Simulation summary

According to HSE06, Mo4Rh8Co3Ni (space group Cm) (remark: doubtful: it includes the strain energy of another functional's geometry) has a MoRh2Co–MoRh2Ni mixing energy (Amm2 endmembers as reference) of -13.16 meV/atom.